Calculated properties

URb2Br2Cl4 [#12] was studied in r2SCAN+U, where its EFG tensor eigenvalue Vzz for Rb equals 0.71 ×10²¹ V/m², its EFG asymmetry parameter η at the Rb site equals 0.47, its size of the Rb NMR quadrupolar coupling CQ equals 2.28 MHz, its highest Rb NQR frequency equals 1.18 MHz, its EFG tensor eigenvalue Vzz for Br equals 5.84 ×10²¹ V/m² and its EFG asymmetry parameter η at the Br site equals 0.11.
Within r2SCAN+rVV10, ordered CoTe1.5Se0.5 [#12] is found to have a Re(ε) at 633 nm of 2.5 and an Im(ε) at 633 nm of 19.
KRb2Cs3As2 [#156] was studied in r2SCAN+rVV10, where its EFG tensor eigenvalue Vzz for K equals -1.70 ×10²¹ V/m², its EFG asymmetry parameter η at the K site equals 0.00, its size of the K NMR quadrupolar coupling CQ equals 2.48 MHz and its highest K NQR frequency equals 1.24 MHz.
LuKGeS4 [#4] was studied in r2SCAN+rVV10 shifted to the HSE06 gap, where its direct optical absorption onset E_onset at 1 μm⁻¹ equals 3.68 eV, its calculated absorption onset relative to the band gap equals 0.16 eV, its direct optical absorption onset E_onset at 10 μm⁻¹ equals 4.23 eV, its direct-transition absorption coefficient α(589 nm) equals 0.00 per μm and its ideal solar cell efficiency for a 0.5 μm thick absorber with direct absorption only equals 0.6 %.